With r²SCAN+U, we obtain for Cr₂O₅P (C2/c) a gap slope with pressure of -8.1 meV/GPa, a computed gap slope with log volume of 1.28 eV, a computed least direct gap slope with log volume of 1.12 eV, a log moment slope with log volume of 0.19 and a hydrostatic bulk modulus of 158 GPa.

With r²SCAN+rVV10, we obtain for Cu₄HfTe₄ (I-42m) a gap slope with pressure of -36.4 meV/GPa, a computed gap slope with log volume of 2.17 eV, a computed least direct gap slope with log volume of 1.42 eV and a hydrostatic bulk modulus of 59.7 GPa.

With r²SCAN+rVV10, we obtain for AlBaLaSe₄ (P2₁/m) a gap slope with pressure of -85.3 meV/GPa, a computed gap slope with log volume of 3.34 eV, a computed least direct gap slope with log volume of 3.71 eV and a hydrostatic bulk modulus of 39.2 GPa.

With DFT-r2SCAN, we obtain for Pb(OH)Cl (Pnma) a gap slope with pressure of -14.4 meV/GPa, a computed gap slope with log volume of 0.48 eV, a computed least direct gap slope with log volume of -0.15 eV and a hydrostatic bulk modulus of 33.2 GPa.

With DFT-r2SCAN, we obtain for Ag₂F₇GaMg weberite a gap slope with pressure of -20.5 meV/GPa, a computed gap slope with log volume of 1.71 eV, a computed least direct gap slope with log volume of 1.55 eV and a hydrostatic bulk modulus of 83.2 GPa.

Calculations on C₂₆H₃₂N₂ (P-1) with r²SCAN+rVV10 yield a gap slope with pressure of -47.1 meV/GPa, a computed gap slope with log volume of 0.58 eV, a computed least direct gap slope with log volume of 0.34 eV and a hydrostatic bulk modulus of 12.3 GPa.

With r²SCAN+rVV10, we obtain for In₂Mg₃S₆ (P3m1) a gap slope with pressure of 40.2 meV/GPa, a computed gap slope with log volume of -2.61 eV, a computed least direct gap slope with log volume of -3.05 eV and a hydrostatic bulk modulus of 64.8 GPa.

Calculations on glaserite-type FeNa₃O₈P₂ with r²SCAN+U yield a gap slope with pressure of 23.3 meV/GPa, a computed gap slope with log volume of -1.91 eV, a computed least direct gap slope with log volume of -1.90 eV, a log moment slope with log volume of 0.01 and a hydrostatic bulk modulus of 82.2 GPa.

Calculations on C₉H₁₃N₅S₂ (P-1) with r²SCAN+rVV10 yield a gap slope with pressure of -68.5 meV/GPa, a computed gap slope with log volume of 0.87 eV, a computed least direct gap slope with log volume of 0.64 eV and a hydrostatic bulk modulus of 12.8 GPa.

With r²SCAN+U, we obtain for O₈P₂ScV (C2/m) a gap slope with pressure of 0.9 meV/GPa, a computed gap slope with log volume of -0.09 eV, a computed least direct gap slope with log volume of -0.22 eV, a log moment slope with log volume of 0.12 and a hydrostatic bulk modulus of 103 GPa.

Calculations on K2NaInAs2 (Ibam) with r²SCAN+rVV10 yield a gap slope with pressure of 122 meV/GPa, a computed gap slope with log volume of -3.11 eV, a computed least direct gap slope with log volume of -3.18 eV and a hydrostatic bulk modulus of 25.5 GPa.

Calculations on Ca₃S₂Te (P-3m1) with r²SCAN+rVV10 yield a gap slope with pressure of -60.0 meV/GPa, a computed gap slope with log volume of 3.27 eV, a computed least direct gap slope with log volume of 2.06 eV and a hydrostatic bulk modulus of 54.4 GPa.